First-principles data

Compound	Space group	Case	Theory	Remark	Result
Zr2Mo3Ir	R-3m	+4.5% shear deformation between [11-20] and [1-100]	HISS	-	density of states N(E) averaged over approximately EF ± 0.2 eV 0.572 states/eV per atom; strain energy 7.029 meV atom⁻¹; τ 2.836 GPa
Pt	Cmcm	-	N12	-	density of states N(E) averaged over approximately EF ± 0.2 eV 1.874 states/eV per atom; Fermi velocity averaged over the Fermi surface 3.692 10⁵ m/s; structural energy difference ΔE relative to the fcc phase 56.65 meV atom⁻¹
MoTaN	P4/nmm	-	GGA-PBEsol	-	density of states N(E) averaged over approximately EF ± 0.2 eV 0.573 states/eV per atom; Drude plasma energy ħω_p averaged over directions 4.229 eV; intraband plasma frequency ωp (E ∥ ab) 4.796 eV; intraband plasma energy for polarisation parallel to the c axis 2.766 eV; ρ × λ (directional average) 11.41 10⁻¹⁶ Ω m²; ab-plane ρ × λ 9.124 10⁻¹⁶ Ω m²
BaPdGe3	I4mm	under uniaxial strain of -3% in the [110] direction, other dimensions fixed	HISS	-	density of states N(E) averaged over approximately EF ± 0.2 eV 0.295 states/eV per atom; strain energy 8.952 meV atom⁻¹; σ (uniaxial, tension positive) -4.477 GPa
TiRuNiAl	F-43m	-	optPBE-vdW	-	density of states N(E) averaged over approximately EF ± 0.2 eV 0.765 states/eV per atom; Fermi velocity averaged over the Fermi surface 3.188 10⁵ m/s; Drude plasma energy ħω_p averaged over directions 4.168 eV; ρ × λ (directional average) 9.774 10⁻¹⁶ Ω m²
AlB2-type tantalum diboride	P6/mmm	-1% [11-20] uniaxial strain	GGA-PBEsol	-	density of states N(E) averaged over approximately EF ± 0.2 eV 0.337 states/eV per atom; Fermi velocity averaged over the Fermi surface 8.834 10⁵ m/s; strain energy 1.517 meV atom⁻¹; σ (uniaxial, tension positive) -5.561 GPa
Ba2YPdO6	Fm-3m	-	vdW-DF3-opt1	-	density of states N(E) averaged over approximately EF ± 0.2 eV 0.824 states/eV per atom
Ta3Zn	Pm-3n	-	GGA-PBEsol	-	density of states N(E) averaged over approximately EF ± 0.2 eV 1.279 states/eV per atom
ScPtAl	P-62m	with the lattice vectors of ScPtGa	DFT-LDA	-	density of states N(E) averaged over approximately EF ± 0.2 eV 0.681 states/eV per atom
TlMnF6	R-3	with the lattice vectors of TlCoF6	rMS-RPBEl	doubtful: the result may owe much to the strain of another method's geometry	density of states N(E) averaged over approximately EF ± 0.2 eV 0.132 states/eV per atom; spin polarization near the Fermi level 0.86 %; maximum local spin moment 2.610 μ_B
SrCaCu2Ga2	P-3m1	-	r²SCAN	-	density of states N(E) averaged over approximately EF ± 0.2 eV 0.640 states/eV per atom
Hf2Ru	I4/mmm	-	GGA-PBEsol	-	density of states N(E) averaged over approximately EF ± 0.2 eV 0.987 states/eV per atom; Fermi velocity averaged over the Fermi surface 3.388 10⁵ m/s; Drude plasma energy ħω_p averaged over directions 4.564 eV; intraband plasma frequency ωp (E ∥ ab) 5.112 eV; intraband plasma energy for polarisation parallel to the c axis 3.200 eV; ρ × λ (directional average) 9.993 10⁻¹⁶ Ω m²
La3P2S	P-3m1	-	r²SCAN+rVV10+SOC	-	density of states N(E) averaged over approximately EF ± 0.2 eV 0.296 states/eV per atom
Au4Al3	I4/mmm	-	r²SCAN	-	density of states N(E) averaged over approximately EF ± 0.2 eV 0.146 states/eV per atom
Cu2PtIn	I4/mmm	with the lattice vectors of Rh2PtIn	r²SCAN	-	density of states N(E) averaged over approximately EF ± 0.2 eV 0.340 states/eV per atom; Fermi velocity averaged over the Fermi surface 10.32 10⁵ m/s; Drude plasma energy ħω_p averaged over directions 7.860 eV; intraband plasma frequency ωp (E ∥ ab) 7.858 eV; ρ × λ (directional average) 8.353 10⁻¹⁶ Ω m²; ab-plane ρ × λ 8.590 10⁻¹⁶ Ω m²
MgYScPt2	I-4m2	(001)-plane biaxial strain: +1.5%, cell clamped out of plane	HSE	-	density of states N(E) averaged over approximately EF ± 0.2 eV 0.522 states/eV per atom; strain energy 5.756 meV atom⁻¹; direction-averaged in-plane stress σip (positive for tension) 2.885 GPa
Co2AlSi	Fm-3m	+0.8% isotropic strain within the (110) plane	HSE	-	density of states N(E) averaged over approximately EF ± 0.2 eV 0.198 states/eV per atom; spin polarization near the Fermi level 24.74 %; maximum local spin moment 0.929 μ_B; strain energy 1.769 meV atom⁻¹; direction-averaged in-plane stress σip (positive for tension) 3.081 GPa
ScBiSe	I4/mmm	-	DFT-LDA	doubtful: the k-mesh, or the interpolation on it, may be too coarse	density of states N(E) averaged over approximately EF ± 0.2 eV 0.127 states/eV per atom
La2Co2PbSi	P4mm	-	r²SCAN+rVV10	-	density of states N(E) averaged over approximately EF ± 0.2 eV 0.510 states/eV per atom; spin polarization near the Fermi level -22.55 %; maximum local spin moment 1.551 μ_B
ZnTe	P63/mmc	-	LDA+SOC	-	density of states N(E) averaged over approximately EF ± 0.2 eV 0.278 states/eV per atom; Fermi velocity averaged over the Fermi surface 5.780 10⁵ m/s
NiB4	R-3m	-	HISS+SOC	-	density of states N(E) averaged over approximately EF ± 0.2 eV 0.091 states/eV per atom
Ti2WAl3	P-3m1	-	WC	-	density of states N(E) averaged over approximately EF ± 0.2 eV 0.362 states/eV per atom
Ca2CoO3	Immm	-	PBEsol+SOC	-	density of states N(E) averaged over approximately EF ± 0.2 eV 0.568 states/eV per atom; maximum local spin moment 1.248 μ_B; magnitude of the largest atomic orbital magnetic moment 0.138 μ_B
Y2GaTe	R-3m	with the lattice vectors of La2GaTe	HISS	-	density of states N(E) averaged over approximately EF ± 0.2 eV 0.412 states/eV per atom; Fermi velocity averaged over the Fermi surface 5.487 10⁵ m/s